## β-ZrF₄ (100) facet, reaction Zr(CF3COO)2* + 2 F* → Zr vacancy + ZrF2(CF3COO)2(g) at a top Zr atom (originally bonded to 6 F), lateral cell area of 1.54 nm²
HSE06-D3(BJ)//r2SCAN+rVV10 results
remark: not checked against measurements
etch product desorption energy: 3.88 eV